Computed values

1. hexagonal MoRu9 [P-6m2, hexagonal]: PET-MAD-S 1.6 (machine-learned potential) V/N 13.7 Å³/atom
2. trigonal SnGeSi2O8 [P3, trigonal], (0001) plane strained biaxially by +2.4%, remaining dimensions unchanged: GLLB-SC theoretical direct gap E_g,dir 6.667 eV
3. hcp Pt [P63/mmc]: GFN1-xTB (tight binding) (remark: doubtful: it relaxed to a cell whose proportions differ from the given one's by over 8%; without LO-TO splitting) highest-frequency Γ mode without LO–TO splitting 112 cm-1
4. rhombohedral Ti4C2Ge [R3m, rhombohedral]: DFT (LDA) (remark: doubtful: it includes the strain energy of another functional's geometry) E_form -0.30 eV per atom